First-principles data

formula	case	method	remark	Em of the substitutional F–W vacancy pair along [1̄11] [eV]	Em of the substitutional F–W vacancy pair along [11̄2] [eV]
diffusion of F along the W(110)–TiN(111) coincidence boundary, TiN being N-terminated	matched at 14:13 surface cells, rotated by 0.8°, TiN strained by 0.8% and -2.2%	PBEsol	the same calculation in r2SCAN missed its lab check; an idealized interface	2.58	2.58